Calculated properties

LuSc3GaN5 (space group R3m, rhombohedral) by r2SCAN meta-GGA → hole mass (harmonic mean over directions) 0.586 m_e
ilmenite-type ZnSnO3 (space group R-3, rhombohedral) by SevenNet-l3i5 (machine-learned potential) (remark: without LO-TO splitting) → highest zone-center phonon frequency 588 cm-1